DFT results

## decomposition of surface-bound MoO2I2 to surface-bound MoOI2 and O on Mo(110) already carrying 10.7 O adatoms per nm², A = 1.12 nm²
harmonic transition-state theory on rev-vdW-DF2 results
remark: this method missed its lab check on clean surfaces' barriers; the layer has a lower arrangement that the search missed; the barrier may be far too high, as the path may not begin at the reactant's lowest pose; the layer rearranges into a higher form than its reference, and a lower one may exist
base-10 logarithm of the reaction probability per incident gas molecule at 300 °C, if not blocked by the layer: 0.0

## otherwise H-passivated (110) surface of Si, band of the symmetric As-H stretch of AsH2 bonded to Ge (mixed with the Si-H stretch of SiH bonded to three Si; one mode per cell) at the reacting site after the step AsH3(g) → AsH2* + H* (at two bonded surface atoms (bare Ge and bare Ge)), simulation cell of 1.3 nm²
r2SCAN+rVV10 results
remark: the product may have lower forms
average interatomic distance in the bonds that stretch: 1.521 Å
longitudinal interatomic force constant (Cartesian IFC) of the bond: 16.8 eV/Å²
portion of the band attributable to the stated motion: 52 %

## fluorinated (110)-oriented rutile SnO2 with a surface fluorine concentration of 9.3 atoms nm⁻², reaction Sn* + 4 F* + 2 CH3CN(g) → Sn vacancy + SnF4(CH3CN)2(g) at a top Sn atom (originally bonded to 5 O and 1 F), cell area 1.29 nm²
r2SCAN+rVV10 results
remark: not checked against measurements; sensitive to the slab's thickness
ΔE_overall per atom removed: 4.50 eV

## InGaZnO4 (R3m) with S on 2.78% of the O sites (1.4×10²¹ cm⁻³), crystal with Ga and Zn in separate layers, periodic array of neutral dopants, site beside 1 Ga and 3 Zn, at the undoped r2SCAN lattice, site symmetry m, no spin-orbit coupling
r²SCAN results
remark: not checked against measurements; another form is close in energy, and other methods may prefer it
mean energy of the S p level in the valence band relative to the VBM: -0.31 eV
bottom of the S p level in the valence band (above the valence band edge): -0.45 eV
top of the sulfur p level in the valence band, referenced to the valence band top: -0.12 eV
electron occupancy of the resonant S p level in the valence band: 100 %
share on S of the S p level in the valence band: 26 %

## clean hexagonal La2O3(0001) after uptake of 3.3 HBr/nm², cell area 1.20 nm²
rev-vdW-DF2//r2SCAN+rVV10 results
remark: a rebuilt layer, which a real surface needn't reach
change in vacuum level on surface modification, aligned to the potential in the slab interior: 0.73 eV

## hydroxylated wurtzite ZnO(0001) (5.6 bridging OH/nm²), In atom (in C4H10In; bonded to 2 C, and to 2 O of the surface) of the adsorbed product of the step O-H* + InEt3 → O-InEt2* + C2H6, at a coverage of 0.92/nm²
HSE06 ΔSCF on r2SCAN+rVV10 geometries results
remark: its lab check passed, but had no case like this; the slab has an unscreened polarization field; the slab's own field lowers the top's lines by roughly 0.2 eV against the substrate's; its calibration, in a metal, may not carry over; the product may have lower forms
In 3d5/2 core ionization energy (relative to the vacuum level of the surface with no adsorbate, calibrated using one experimental peak): 447.31 eV

## surface reaction CO(ads) → C(ads) + O(ads) on Co/Si-terminated CoSi(100) with 3.4 CO per nm² coadsorbed, A = 1.17 nm²
r2SCAN+rVV10//rev-vdW-DF2 results
remark: the same calculation in rev-vdW-DF2 missed its lab check on clean surfaces' barriers; the surface itself rearranges; the energy of spin polarization is rev-vdW-DF2's; the slab's lower magnetic state isn't used
reverse activation barrier from the separately adsorbed products: 1.32 eV

## Ti (11-21)[1-100] STGB (hcp), loaded normal to the GB at 0 K, lateral dimensions fixed, 36-site bicrystal, minimum width 5.1 Å, GB spacing 13 Å, 450 eV cutoff, strain relative to the clean bicrystal length, tension positive
GGA-PBEsol results
remark: a lower structure of the boundary may exist; the cell's two boundaries interact
normal stress under 0% tensile strain: 0.0 GPa
normal stress under 3% tensile strain: 4.6 GPa
normal stress under 6% tensile strain: 8.3 GPa
normal stress under 9% tensile strain: 11.1 GPa
normal stress under 12% tensile strain: 13.3 GPa
normal stress under 15% tensile strain: 15.1 GPa

## amorphous InGaZnO_x (In/Ga/Zn molar ratio 5/1/6), In atom (bonded to 5 O and 1 H; to 5 O without the defect; 1.87 Å from the defect) at interstitial H (charge -1; as H on metal; nearest metals Zn at 1.7 Å, In at 1.9 Å, Zn at 2.2 Å, Zn at 3.3 Å and Zn at 3.3 Å)
r²SCAN results
remark: not checked against measurements; a learned potential made the glass; usually not the lowest form at this charge; without the cell's charged background, about 0.2 eV higher per unit of positive charge; with the core hole its sign may differ
initial-state In 1s core-level shift (CLS) from the mean In binding energy in the defect-free film: -0.18 eV
In 1s BE shift (initial state only, same atom, defective minus pristine): -0.60 eV

## amorphous InGaZnO4 cooled from the melt at 270 K/ps, O atom (bonded to 1 In, 1 Ga and 2 Zn; 3.82 Å from the defect) at interstitial H (charge +1; as a hydroxyl; nearest metals Ga at 2.4 Å, Zn at 2.5 Å, Ga at 3.2 Å, Ga at 3.3 Å and In at 3.4 Å)
LAK on r2SCAN geometries results
remark: such values missed their lab check; a learned potential made the glass
¹⁷O quadrupolar coupling constant C_Q: 2.27 MHz

## ordered Hf0.5Zr0.5O2 [Pc], point defect Pt_{Hf}, polar orthorhombic phase, Hf and Zr in alternate (001) planes, charge +1, spin 1/2, about C1 symmetry, nucleus: O with 2 Hf at 2.01 to 2.18 Å and 1 Zr at 2.16 Å, 2.76 Å from the atom with the most spin
HSE06 results
isotropic hyperfine interaction with the oxygen-17 nucleus: -2.74 MHz
A_dip(¹⁷O) (A∥ = A_iso + 2A_dip): -2.92 MHz
¹⁷O quadrupolar coupling constant CQ: 1.61 MHz
asymmetry of the EFG tensor: 0.46
atomic spin population (Voronoi partitioning): 0.015 electrons
integrated p spin density inside the atomic PAW sphere: 0.014 electrons

## alpha-molybdic oxide, point defect Au_{Mo}
DD-RSH-CAM results
emission linewidth at 300 K for electron capture by the +1 charge state: 0.67 eV

## hydroxylated (101) face of α-cristobalite SiO2 with 4.9 OH nm⁻² present as single silanols, band of the bend of MoH bonded to three Cl and O (one mode per cell) at the reacting site after the step O-MoCl4* + SiH4 → O-MoHCl3* + SiH3Cl (earlier: MoCl5 binds at O-H and loses Cl as HCl), simulation cell of 1.6 nm²
r2SCAN+rVV10 results
remark: such values missed their lab check in r2SCAN+rVV10; noisy force constants; the product may have lower forms
ω_harm: 841 cm^-1
harmonic wavenumber ν̃ of the deuterated analogue (D instead of H): 601 cm^-1

## aluminium [Fm-3m], Hf diffusion via vacancies, substitutional on the Al site, paired with V_Al
PBEsol on r2SCAN geometries results
remark: not checked against measurements
Em (3D): 1.42 eV
highest saddle-point energy for solute jumps, relative to the most stable solute–vacancy pair: 1.42 eV
solute–vacancy binding enthalpy at 0 K (positive when the pair is bound): 0.10 eV

## niobium diboride [P6/mmm], Hf diffusion via vacancies, substitutional on the Nb site, paired with V_Nb
optB86b-vdW on r2SCAN geometries results
remark: not checked against measurements; activation energies built on it missed their lab check
Em in the (001) plane: 6.21 eV
upper-bound activation energy for migration in three dimensions: 9.31 eV
highest saddle-point energy for solute jumps, relative to the most stable solute–vacancy pair: 6.21 eV

## clean palladium (111) surface, ordered monolayer of the carboxylic acid C7H6O2 (R-COOH → RCOO* + ½ H2, R = phenyl), surface density 5.09 molecules per nm², 2 in each cell
r2SCAN+rVV10 on rev-vdW-DF2 geometries results
remark: not checked against measurements; r2SCAN+rVV10's magnetism here may be an artefact
Φ_bare: 5.35 eV

## beta-gallia [C2/m], Be_{Ga}–Ca_{Ga}, charge -1, spin 1/2, on the Ga site with 4 O at a mean 1.84 Å and the Ga site with 6 O at a mean 2.00 Å, about C1 symmetry, nucleus: Ga with 6 O at 1.92 to 2.08 Å, 4.0 Å from the atom with the most spin
DD-PBE0 on HSE06 geometries results
remark: the isotropic part lacks core polarization
⁶⁹Ga isotropic hyperfine coupling: -10.2 MHz
b(⁶⁹Ga) (axial hf term, A∥ = a + 2b): 0.66 MHz

## (0001) surface of graphite, recoil ejection of C from the surface, topmost C atom kicked along the outward surface normal, bonded by 3 C-C bonds, 1.30 nm² supercell, T = 0 K
RPBE on r2SCAN geometries results
remark: the same calculation in r2SCAN missed its lab check on differences between elements' cohesive energies
E_removal (neutral C to infinite separation, unrelaxed): 15.36 eV

## ZnTe (space group F-43m) doped with Ga to 1.1×10²¹ cm⁻³ (6.25% substitution of Zn), neutral dopants in a periodic supercell, lattice constants fixed at the undoped r2SCAN+rVV10 values, without SOC
r²SCAN results
remark: not checked against measurements; its carriers are neither clearly free nor bound
theoretical mean energy of the majority-spin in-gap impurity band above the valence band maximum: 1.59 eV
theoretical lower edge of the spin-up (majority) impurity band in the bandgap relative to EV: 1.23 eV
theoretical top of the spin-up (majority) in-gap impurity band, referenced to the valence band top: 1.68 eV
degree of filling of the spin-majority impurity band in the forbidden gap: 96 %
percentage gallium character of the dopant-induced in-gap band in the majority spin channel: 30 %
projection of the spin-up (majority) in-gap impurity band onto the atoms adjacent to Ga: 49 %

## Ge-doped Rh Σ5 (310)[001] symmetric tilt grain boundary (fcc), Γ = 1/0.91 atoms/nm²
r²SCAN results
remark: this method missed its lab check
ΔE_seg for the most stable segregation site, bulk Rh substitutional reference (negative = attractive): -0.62 eV

## amorphous InGaZnO_x (In/Ga/Zn molar ratio 2/1/2), Zn atom (bonded to 4 O at 1.95 to 2.07 Å), defect-free quenched configuration #6
HSE06 on r2SCAN geometries results
remark: such values missed their lab check; a learned potential made the glass
⁶⁷Zn quadrupolar coupling constant C_Q: 13.8 MHz

## otherwise clean Si(001)-2×1, with one Ge atom just under the site, reaction SiH3* → SiH2* + H* (decomposition of an adsorbed fragment; the group's H moves to a surface Si atom that is three or more bonds from its site) at the two atoms of one dimer (Si-SiH3 and Si-H), 2.36 nm² cell
rev-vdW-DF2//r2SCAN+rVV10 results
remark: not checked against measurements; a bare dimer is flat rather than buckled in some state
reaction energy ΔE: 0.75 eV
ΔE_rxn, product at the best site found: -0.83 eV

## hydroxylated bixbyite In2O3(111), with 3.4 bridging OH per nm², reaction O-H* + Ti(NMe2)4 → O-Ti(NMe2)3* + HNMe2 (first ligand exchange), 1.78 nm² cell
r2SCAN+rVV10 results
zero-point vibrational contribution to ΔE_ads in the pre-reaction state: 0.02 eV

## Cl substituting for Al at the coincidence interface of NiAl(110) with N-terminated wurtzite AlN(000-1), substituting on the most compressed Al site, one solute atom per 0.93 nm², matched at 8:11 surface cells, rotated by 12.4°, AlN strained by 3.7% and -2.7%
r²SCAN results
remark: not checked against measurements; an idealized interface, with no sites tried inside the AlN
energy change on moving the solute from a substitutional site in bulk NiAl to the segregation site: -2.47 eV